Calculated properties

Br atom elimination from SiH2BrI upon gas-phase electron capture to leave the SiH2I⁻ anion was studied in ωB97M-V//ωB97X-D3(BJ) (remark: not checked against measurements), where its 0 K thermochemical threshold energy equals 1.58 eV.
Within transition-state theory on optB88-vdW//r2SCAN+rVV10, the reaction [CHO2]* + Ru(tmm)(CO)3 → [CHO2]Ru(tmm)(CO)2* + CO (Ru(tmm)(CO)3 = tricarbonyl(trimethylenemethane)ruthenium) at a full inhibitor layer of HCOOH (bound by HCOOH + NH2* → CHO2* + NH3; 4.3 per nm²), less one molecule per cell, on amorphous Si3N4 with 4.3 NH2 and 4.3 NH per nm² (1.16 nm² cell, gas at 10 Pa) (remark: not checked against measurements; its edge-sharing tetrahedra may be unusually reactive; one patch of a glass that a learned potential made; the slab has a lower form; with estimated vibrations) is found to have a log10 of net reaction events per site per second at 150 °C, disregarding competing reactions of -10.2, a log10 of net reaction events per site per second at 250 °C, disregarding competing reactions of -8.3 and a log10 of net reaction events per site per second at 350 °C, disregarding competing reactions of -7.0.
Within r2SCAN + Boltzmann transport with a constant mean free path, hexagonal PtPb (geometry optimized at the r²SCAN level) (remark: not checked against measurements) is found to have a three-axis average of the transverse orbital MR at a field-mean free path product of 100 T nm of 0.82 %, a three-axis average of the transverse orbital MR at a field-mean free path product of 1000 T nm of 27 %, a longitudinal orbital MR (three-axis average, field × mean free path = 100 T nm) of 0.46 % and a longitudinal orbital MR (three-axis average, field × mean free path = 1000 T nm) of 14 %.
Within DFT (LDA), (Y, Sb) co-doped anatase TiO2 (1 Y_Ti + 1 Sb_Ti in 8 f.u.) (most stable arrangement identified, cell fully relaxed at 0 GPa) (remark: the same calculation in r2SCAN+rVV10 missed its lab check; these methods wrongly put other TiO2 phases below rutile) is found to have an energy with the rutile phase taken as zero of 7.5 meV per formula unit.
SiI4 adsorbed at the bare (101) facet of anatase-phase TiO2 (not dissociated, surface concentration 0.86E14 cm-2) was studied in r2SCAN+rVV10 (remark: at best metastable, as a reacted form is lower in r2SCAN+rVV10), where its shortest bond from adsorbate I to surface Ti equals 2.83 Å, its shortest bond from adsorbate Si to surface O equals 1.70 Å and its maximum adsorption-induced I–Si bond length change equals 0.238 Å.
polar orthorhombic (Pca21) Hf0.5Zr0.5O2 with Gd on 6.25% of the cation sites and compensating vacancies on 1.56% of the O sites ((111) film at 0% biaxial strain, one quasi-random Hf15Zr15Gd2O63 cell) was studied in DFT (PBEsol) (remark: not checked against measurements; 4f levels left out), where its calculated E_g (counting any defect levels) equals 3.37 eV.
Within DFT (r2SCAN), the Ni vacancy on Ni/Si-terminated δ-Ni2Si(001) (ideal cut, lowest-energy termination) (remark: this method missed its lab check on pure metals' adatoms; a lower path may exist; a lower form of the defect may exist; this ideal face wouldn't be stable in equilibrium) is found to have an E_m (⊥ [010]) of 1.76 eV and a total activation energy of diffusion (E_form + E_mig), direction perpendicular to [010], stoichiometric crystal at 300 °C of 2.22 eV.
Within r2SCAN+rVV10, the reaction [C2H3O2]* + MoO2Cl2 → Cl* + [C2H3O2]MoO2Cl* at a full inhibitor layer of acetic acid (bound by AcOH → C2H3O2* + ½ H2; 7.6 per nm²) on clean (0001) facet of Ru (1.57 nm² supercell) (remark: not checked against measurements) is found to have a reaction energy to the adsorbed products, relative to the separated reactants of 0.27 eV.
the gas-phase dissociation Sb(OEt)3 → Sb(OEt)2 + OEt was studied in ωB97M-V//ωB97X-D3(BJ) (remark: not checked against measurements; a structure keeps a stray imaginary mode), where its energy required to break the bond at T = 0 K equals 3.20 eV.
A Ga atom (with a share of the trapped electrons; neighbours O at 1.84, 1.91 and 1.97 Å; nearest metal In at 2.55 Å; 2.6 Å from the defect) at an O vacancy holding one H (charge -1; as H on metal; the missing O was bonded to 1 In, 1 Ga and 1 Zn; nearest metals In at 2.0 Å, Zn at 2.1 Å, Ga at 2.6 Å, Ga at 3.2 Å and Zn at 3.5 Å) in amorphous phase of In-Ga-Zn-O with 1:2:1 cation stoichiometry was studied in HSE06 on r2SCAN geometries (remark: such values missed their lab check; a learned potential made the glass; metals trap two of the electrons, and in HSE06 such forms are almost never as stable as charge +1; includes a lasting rearrangement of the glass), where its ⁷¹Ga QCC (C_Q) equals 27.8 MHz and its asymmetry η_Q of the quadrupole coupling tensor equals 0.20.
the reaction Al(CH3CH(CH2)CH3)* → Al* + CH3CH(CH2)CH3* on Al-terminated θ-CuAl2(001) was studied in rev-vdW-DF2 (remark: this method puts whole depositions too far uphill), where its reaction energy with each species adsorbed separately equals -0.18 eV.
the gas-phase reaction SeI2 + H2O → SeI(OH) + HI was studied in CCSD(T)//PBE0-D3(BJ) (remark: not checked against measurements; the barrier from the reactants' complex may be much higher), where its ΔH^‡ at 298 K for one step, referenced to isolated reactants equals 133.4 kJ mol⁻¹.